Simulation summary

Compound	Symmetry	Method	Density of states at the Fermi level [states/eV per atom]
Hg2Ga	P-62m	PBEsol	0.371